{"formula": "AcNiZn2", "sg": "No. 63", "xc": "DFT-r2SCAN", "electron mean free path–resistivity product λρ_0 [10⁻¹⁶ Ω m²]": 16.4, "resistivity–mean free path product along the most favorable axis [10⁻¹⁶ Ω m²]": 11.6, "ρλ along the worst axis [10⁻¹⁶ Ω m²]": 27.6, "current spin polarization P (majority minus minority) [%]": 0.00}
{"formula": "BiCo2O6", "sg": "No. 162", "xc": "DFT-r2SCAN", "electron mean free path–resistivity product λρ_0 [10⁻¹⁶ Ω m²]": 24.7, "resistivity–mean free path product along the most favorable axis [10⁻¹⁶ Ω m²]": 15.3, "ρλ along the worst axis [10⁻¹⁶ Ω m²]": 35.7, "current spin polarization P (majority minus minority) [%]": 10}
{"formula": "NbW2C2", "sg": "No. 166", "xc": "DFT-r2SCAN", "electron mean free path–resistivity product λρ_0 [10⁻¹⁶ Ω m²]": 9.5, "resistivity–mean free path product along the most favorable axis [10⁻¹⁶ Ω m²]": 8.4, "ρλ along the worst axis [10⁻¹⁶ Ω m²]": 12.7, "current spin polarization P (majority minus minority) [%]": 0.00}
{"formula": "Sc5SbSe4", "sg": "No. 71", "xc": "DFT-r2SCAN", "electron mean free path–resistivity product λρ_0 [10⁻¹⁶ Ω m²]": 13.6, "resistivity–mean free path product along the most favorable axis [10⁻¹⁶ Ω m²]": 11.2, "ρλ along the worst axis [10⁻¹⁶ Ω m²]": 17.4, "current spin polarization P (majority minus minority) [%]": 0.00}
{"formula": "Pd8Te", "sg": "No. 139", "xc": "DFT-r2SCAN", "electron mean free path–resistivity product λρ_0 [10⁻¹⁶ Ω m²]": 10.4, "resistivity–mean free path product along the most favorable axis [10⁻¹⁶ Ω m²]": 9.4, "ρλ along the worst axis [10⁻¹⁶ Ω m²]": 10.9, "current spin polarization P (majority minus minority) [%]": 0.00}
{"formula": "InSnBi", "sg": "No. 109", "xc": "r²SCAN+rVV10", "electron mean free path–resistivity product λρ_0 [10⁻¹⁶ Ω m²]": 102.4, "resistivity–mean free path product along the most favorable axis [10⁻¹⁶ Ω m²]": 99.5, "ρλ along the worst axis [10⁻¹⁶ Ω m²]": 108.8, "current spin polarization P (majority minus minority) [%]": 0.00}
{"formula": "GdCo3Si2", "sg": "No. 74", "xc": "DFT-r2SCAN", "electron mean free path–resistivity product λρ_0 [10⁻¹⁶ Ω m²]": 31.2, "resistivity–mean free path product along the most favorable axis [10⁻¹⁶ Ω m²]": 18.6, "ρλ along the worst axis [10⁻¹⁶ Ω m²]": 48.5, "current spin polarization P (majority minus minority) [%]": 22}
{"formula": "SrNbO3", "sg": "Pnma", "xc": "DFT-r2SCAN", "electron mean free path–resistivity product λρ_0 [10⁻¹⁶ Ω m²]": 14.9, "resistivity–mean free path product along the most favorable axis [10⁻¹⁶ Ω m²]": 14.7, "ρλ along the worst axis [10⁻¹⁶ Ω m²]": 15.1, "current spin polarization P (majority minus minority) [%]": 0.00}
{"formula": "HoMn2Ge2", "sg": "I4/mmm", "xc": "DFT-r2SCAN", "electron mean free path–resistivity product λρ_0 [10⁻¹⁶ Ω m²]": 36.3, "resistivity–mean free path product along the most favorable axis [10⁻¹⁶ Ω m²]": 34.6, "ρλ along the worst axis [10⁻¹⁶ Ω m²]": 37.1, "current spin polarization P (majority minus minority) [%]": 0.00}
{"formula": "Au4InSb3", "sg": "No. 65", "xc": "r²SCAN+rVV10", "electron mean free path–resistivity product λρ_0 [10⁻¹⁶ Ω m²]": 9.9, "resistivity–mean free path product along the most favorable axis [10⁻¹⁶ Ω m²]": 9.0, "ρλ along the worst axis [10⁻¹⁶ Ω m²]": 10.5, "current spin polarization P (majority minus minority) [%]": 0.00}
{"formula": "LiPdTl4", "sg": "No. 140", "xc": "DFT-r2SCAN", "electron mean free path–resistivity product λρ_0 [10⁻¹⁶ Ω m²]": 16.7, "resistivity–mean free path product along the most favorable axis [10⁻¹⁶ Ω m²]": 16.4, "ρλ along the worst axis [10⁻¹⁶ Ω m²]": 17.4, "current spin polarization P (majority minus minority) [%]": 0.00}
{"formula": "TiBi2H", "sg": "No. 160", "xc": "DFT-r2SCAN", "electron mean free path–resistivity product λρ_0 [10⁻¹⁶ Ω m²]": 13.4, "resistivity–mean free path product along the most favorable axis [10⁻¹⁶ Ω m²]": 9.0, "current spin polarization P (majority minus minority) [%]": 0.00}
{"formula": "TiW7", "sg": "No. 229", "xc": "DFT-r2SCAN", "electron mean free path–resistivity product λρ_0 [10⁻¹⁶ Ω m²]": 12.3, "resistivity–mean free path product along the most favorable axis [10⁻¹⁶ Ω m²]": 12.3, "ρλ along the worst axis [10⁻¹⁶ Ω m²]": 12.3, "current spin polarization P (majority minus minority) [%]": 0.00}
{"formula": "Y4Ir3Ge", "sg": "Pmm2", "xc": "DFT-r2SCAN", "electron mean free path–resistivity product λρ_0 [10⁻¹⁶ Ω m²]": 27.4, "resistivity–mean free path product along the most favorable axis [10⁻¹⁶ Ω m²]": 16.5, "ρλ along the worst axis [10⁻¹⁶ Ω m²]": 77.2, "current spin polarization P (majority minus minority) [%]": 0.00}
{"formula": "MnCo2Ga4", "sg": "No. 166", "xc": "DFT-r2SCAN", "electron mean free path–resistivity product λρ_0 [10⁻¹⁶ Ω m²]": 15.2, "resistivity–mean free path product along the most favorable axis [10⁻¹⁶ Ω m²]": 10.5, "ρλ along the worst axis [10⁻¹⁶ Ω m²]": 142.0, "current spin polarization P (majority minus minority) [%]": 0.00}
{"formula": "Zr2Ir3Si5", "sg": "No. 72", "xc": "DFT-r2SCAN", "electron mean free path–resistivity product λρ_0 [10⁻¹⁶ Ω m²]": 34.9, "resistivity–mean free path product along the most favorable axis [10⁻¹⁶ Ω m²]": 22.8, "ρλ along the worst axis [10⁻¹⁶ Ω m²]": 76.7, "current spin polarization P (majority minus minority) [%]": 0.00}